formula; system; method; remark; transition level below conduction band (0/-1) [eV]; transition level below conduction band (-1/-2) [eV]; transition level above valence band (0/-1) [eV]; transition level above valence band (-1/-2) [eV]
interstitial O in amorphous InGaZnO4 (cooled at 270 K/ps); at a site where it rests at charge 0 as a peroxide ion, with O bonded to Ga at 2.10 Å, In at 2.19 Å, Ga at 2.28 Å, and O bonded to In at 2.22 Å, In at 2.24 Å; hybrid DFT (HSE06); "a learned potential made the glass; not checked against measurements, and a related check on crystals missed; a single hole may be bound too weakly; one site in one model; includes a lasting rearrangement of the glass"; 0.95; 1.38; 1.66; 1.23